DFT results

formula, case, method, length of the shortest tungsten–tungsten bond [angstrom], W-W bond length (max) [angstrom], shortest surface–adsorbate W–C distance [angstrom], d_max(W–C) to the adsorbate [angstrom]
uncovered (110) face of tungsten, "surface W atom (bonded to 10 W, and to 2 C of the adsorbate; level with the adsorbate-free surface's top heavy atom; one of 2 alike) beside intact adsorbed pyrrole, surface coverage 0.88 nm⁻²", r2SCAN+rVV10, 2.70, 3.28, 2.19, 2.38